Computed values

* bare tetragonal SrTiO3(001), TiO2-ended, ordered monolayer of the alcohol C12H26O (R-OH → RO* + H*, R = dodecyl, H* on a surface anion): optB88-vdW on rev-vdW-DF2 geometries (remark: not checked against measurements; a small difference, which magnifies errors; at one density or more, protons moved, so the layer isn't quite the equation's product) reaction energy per added molecule (on going from 3.30 to 4.95 per nm², negative if favourable) -2.5 eV
* adsorbate-free Ta(110) surface, ordered monolayer of the amine C6H7N (R-NH2 → RNH2*, R = phenyl): rev-vdW-DF2 (remark: not checked against measurements; a small difference, which magnifies errors; at one density or more, not every molecule is bonded to the surface; at one density or more, a ring has leant over, and binds through its carbons) reaction energy per added molecule (on going from 3.72 to 4.35 per nm², negative if favourable) -1.5 eV, reaction energy per added molecule (on going from 4.35 to 5.21 per nm², negative if favourable) 3.6 eV
* bare β-Ga2O3(010), ordered monolayer of the thiol C18H38S (R-SH → RS* + H*, R = octadecyl, H* on a surface anion): optB88-vdW on rev-vdW-DF2 geometries (remark: not checked against measurements; the uncoated surface has a lower, rebuilt form; a small difference, which magnifies errors; at one density or more, includes a rearrangement of the surface) reaction energy per added molecule (on going from 1.46 to 2.91 per nm², negative if favourable) -3.9 eV
* adsorbate-free Pt(111) surface, ordered monolayer of the sulfonic acid C10H5F17O3S (R-SO3H → RSO3* + ½ H2, R = 1H,1H,2H,2H-perfluorodecyl): r²SCAN+rVV10 on rev-vdW-DF2 geometries (remark: not checked against measurements; a small difference, which magnifies errors; at one density or more, includes a rearrangement of the surface) reaction energy per added molecule (on going from 3.00 to 3.75 per nm², negative if favourable) -2.3 eV
* 4H-SiC(0001), with one OH on each top Si atom, ordered monolayer of the silanetriol C11H26O4Si (O-H* + R-Si(OH)3 → O-Si(OH)2R* + H2O, R = 11-hydroxyundecyl): optB88-vdW on rev-vdW-DF2 geometries (remark: not checked against measurements; on the hexagonally stacked one of this polytype's two terraces; the silanes aren't cross-linked; a small difference, which magnifies errors) reaction energy per added molecule (on going from 3.49 to 4.07 per nm², negative if favourable) -2.1 eV, reaction energy per added molecule (on going from 4.07 to 4.88 per nm², negative if favourable) 1.9 eV
* adsorbate-free Al(111) surface, ordered monolayer of the amine C18H39N (R-NH2 → RNH2*, R = octadecyl): rev-vdW-DF2 (remark: not checked against measurements; a thicker slab binds a little more weakly; a small difference, which magnifies errors) reaction energy per added molecule (on going from 3.63 to 4.15 per nm², negative if favourable) -1.7 eV, reaction energy per added molecule (on going from 4.15 to 4.84 per nm², negative if favourable) -1.4 eV
* bare rutile TiO2(110), ordered monolayer of the amine C18H39N (R-NH2 → RNH2*, R = octadecyl): rev-vdW-DF2 (remark: not checked against measurements; sensitive to the slab's thickness; a small difference, which magnifies errors; at one density or more, not every molecule is bonded to the surface) reaction energy per added molecule (on going from 3.49 to 5.23 per nm², negative if favourable) -2.0 eV